First-principles data

GGA-PBEsol predicts that a CuInP2S6-type monolayer of CuGaP2S6 (uniform switching path, fixed lattice constants) (remark: not checked against measurements) has a polarisation switching barrier of 188.37 meV per 10-atom cell.